Simulation summary

1. Co2PtNi8 in C2/m, monoclinic: HSE (remark: doubtful: the cells may be in different spin or electronic states, so their differences needn't come from the stated change) spin polarization near the Fermi level -41.71 %, maximum local spin moment 2.158 μ_B
2. AuCr4GaS8 in F-43m, Cd substituting for Au, 1 in 4: HSE (remark: not the ground state; doubtful) spin polarization near the Fermi level -12.83 %